Crystal; Case; Method; Remark; ⁶³Cu anisotropic hyperfine constant b (A∥ = a + 2b) [MHz]
ZnO (zinc oxide); S_O–Cu_Zn complex, charge +1, spin 1, about Cs symmetry, nucleus: Cu with 3 O at 1.88 to 1.90 Å and 1 S at 2.24 Å, part of the defect and with the most spin; r2SCAN on HSE06 geometries; "transition-metal guests' couplings missed their lab check; another electronic state than HSE06's; the orbital term is left out, and may be large"; -17.6